{"formula": "NiAs-type ScTe", "xc": "SCAN", "volume [Å³/atom]": 26}
{"formula": "orthorhombic GaAl4NAs4", "sg": "Imm2", "case": "at a pressure of 6 GPa", "xc": "r2SCAN+SOC", "theoretical band gap [eV]": 0.1}
{"formula": "monoclinic CdGeBr4", "sg": "C2/m", "xc": "r2SCAN+rVV10", "lattice constant a [Å]": 14.38, "lattice constant b [Å]": 3.984, "lattice constant c [Å]": 6.924, "density [g/cm³]": 4.820, "mean distance to the nearest neighbour [Å]": 2.790, "mean distance from Ge to its 6 nearest neighbours [Å]": 2.812}
{"formula": "monoclinic Au4Al", "sg": "C2/m", "case": "at the lattice parameters of Zn4Al", "xc": "PBEsol", "theoretical band gap [eV]": 0.0, "lab value": "unstrained Au4Al (cubic): band gap 0 eV (metallic, no gap)"}
{"formula": "Mg4SiSn", "sg": "P4/mmm", "xc": "PBEsol", "volume [Å³/atom]": 23}
{"formula": "monoclinic MgPb2SnS4", "sg": "C2/m", "xc": "AM05", "theoretical band gap [eV]": 0.3}
{"formula": "cubic Laves phase ZrCo2", "case": "+1.6% axial strain along [001] at fixed cross-section", "xc": "r²SCAN", "density of states within about 0.2 eV of the Fermi level [states/eV per atom]": 1.241, "Drude plasma energy (mean over directions) [eV]": 3.822, "Drude plasma energy (in the basal plane) [eV]": 3.807, "Drude plasma energy (along c) [eV]": 3.853, "resistivity times mean free path, ρλ (mean over directions) [10⁻¹⁶ Ω m²]": 8.473, "resistivity times mean free path, ρλ (in the basal plane) [10⁻¹⁶ Ω m²]": 8.600}
{"formula": "tetragonal MgAl2Se4", "sg": "I-4", "xc": "PBEsol", "lowest optical phonon at the zone centre (negative if imaginary) [cm⁻¹]": 78.81, "mean electronic relative permittivity": 5.703, "mean lattice thermal conductivity at 300 K [W/(m K)]": 5.928, "lattice thermal conductivity across the c axis at 300 K [W/(m K)]": 5.328, "lattice thermal conductivity along the c axis at 300 K [W/(m K)]": 7.126, "mean lattice thermal conductivity at 300 K with a single isotope of each element [W/(m K)]": 6.106}
{"formula": "rhombohedral HgPbF6", "sg": "R-3", "xc": "PBEsol", "remark": "doubtful: two programs disagree under PBEsol", "volume [Å³/atom]": 17}
{"formula": "rhombohedral BiScO3", "sg": "R3c", "xc": "r²SCAN", "density [g/cm³]": 7.271, "mean distance to the nearest neighbour [Å]": 2.094, "lattice constant a [Å]": 5.756, "lattice constant c [Å]": 14.42, "mean distance from the Sc site to its 6 nearest neighbours [Å]": 2.124}
{"formula": "monoclinic SrCd2PbTeSe3", "sg": "Pm", "xc": "DD-r2SCANH", "theoretical band gap [eV]": 2.2}
{"formula": "hexagonal TiN", "sg": "P-6m2", "xc": "HSE06", "formation energy [eV/atom]": -1.5, "lab value": "TiN (B1, Fm-3m): formation enthalpy -336.2 kJ/mol (298 K)"}
{"formula": "hexagonal LiIO3", "case": "at a pressure of 10 GPa", "xc": "RS-DDH", "theoretical smallest direct gap [eV]": 5.328}
{"formula": "SrGeF6", "sg": "Fm-3m", "case": "-1.2% biaxial strain in the (111) plane", "xc": "SevenNet-0 (machine-learned potential)", "energy relative to the unstrained cell [meV/atom]": 0.658, "mean in-plane stress, positive in tension [GPa]": -0.459}
{"formula": "monoclinic BaSrZnAsSb", "sg": "Pm", "xc": "r²SCAN", "volume [Å³/atom]": 33}
{"formula": "orthorhombic AlBN2", "sg": "Pmn21", "xc": "r²SCAN", "longest distance from N to its first shell of neighbours [Å]": 1.872}
{"formula": "Sc3RuAg2", "sg": "P4/mmm", "xc": "PBEsol+DMFT", "largest lasting moment of a d shell in the paramagnet [μB]": 0.000, "largest instantaneous moment of a d shell [μB]": 1.433, "mass enhancement of the quasiparticles": 1.010}
{"formula": "monoclinic ordered CuAlS1.5Te0.5", "sg": "C2", "case": "+1.5% (100) biaxial strain", "xc": "r²SCAN", "lowest optical phonon at the zone centre (negative if imaginary) [cm⁻¹]": 71.45, "mean electronic relative permittivity": 6.721, "long-wavelength refractive index (mean over directions)": 2.593}
{"formula": "triclinic ordered Si0.5Ge0.5O2", "sg": "P1", "xc": "PBEsol", "volume [Å³/atom]": 13}
{"formula": "Ta6C5", "sg": "C2/m", "xc": "HSE06", "volume [Å³/atom]": 12}
{"formula": "tetragonal LaRu2Al2", "sg": "I4/mmm", "case": "at the lattice parameters of LaRu2Ga2", "xc": "rMS-RPBEl", "density of states within about 0.2 eV of the Fermi level [states/eV per atom]": 0.575}
{"formula": "SrTiO3", "sg": "P21/m", "case": "+3% uniaxial strain along [001], other dimensions held", "xc": "HSE06+BSE", "binding energy of the lowest direct exciton [eV]": 1.843, "energy of the lowest bright exciton [eV]": 4.250, "refractive index at 589 nm with excitons": 1.940, "lab value": "unstrained SrTiO3 (cubic, Pm-3m): refractive index 2.38 (at 656.3 nm)"}
{"formula": "Y3Te2Se", "sg": "P-3m1", "xc": "r²SCAN", "density of states within about 0.2 eV of the Fermi level [states/eV per atom]": 0.626}
{"formula": "Y4P3Sb", "sg": "Cmmm", "xc": "OFR2", "volume [Å³/atom]": 24}
{"formula": "tetragonal Cs3AuBr2", "sg": "I4/mmm", "xc": "N12", "formation energy [eV/atom]": -1.2}
{"formula": "CaZnSi", "sg": "Imma", "case": "on the lattice of CaAlSi", "xc": "PBEsol", "electron-phonon coupling constant λ": 0.512, "electrons' mean free path at 300 K [nm]": 7.196}
{"formula": "cubic ZrIrCuAl", "sg": "F-43m", "xc": "SevenNet-l3i5 (machine-learned potential)", "volume [Å³/atom]": 15}
{"formula": "Sc2YAlN4", "sg": "P4mm", "xc": "HSE06", "lowest optical phonon at the zone centre (negative if imaginary) [cm⁻¹]": -215.8}
{"formula": "TaAu", "sg": "P4/nmm", "case": "+2.4% uniaxial strain along [100]", "xc": "r²SCAN", "volume [Å³/atom]": 18}
{"formula": "trigonal Cd4HgZnS6", "sg": "P3m1", "xc": "Stillinger-Weber (force field)", "elastic constant C44 [GPa]": 33.41, "Poisson's ratio (Hill average)": 0.268, "longitudinal speed of sound in a polycrystal [km/s]": 4.758, "transverse speed of sound in a polycrystal [km/s]": 2.677, "elastic Debye temperature [K]": 307.7}
{"formula": "ZnTe", "case": "[110] axis strained uniaxially by -1.2%", "xc": "r²SCAN", "density [g/cm³]": 5.645, "mean distance to the nearest neighbour [Å]": 2.638, "shortest distance from Te to its first shell of neighbours [Å]": 2.638, "longest distance from Te to its first shell of neighbours [Å]": 2.646, "mean transverse strain [%]": 0.323, "lab value": "unstrained ZnTe (sphalerite, F-43m): density 5.668 g/cm³"}
{"formula": "trigonal Ga4N3As", "sg": "P3m1", "case": "-1.5% (10-10) biaxial strain", "xc": "HSE12", "theoretical band gap [eV]": 0.0}